DFT results

Within PBEsol, the neutral sulfur vacancy (next to 1 Pt and 2 Sn) in a sheet of Sn2PtS6 (27-atom simulation cell) (remark: doubtful) is found to have an ionisation energy of 5.53 eV.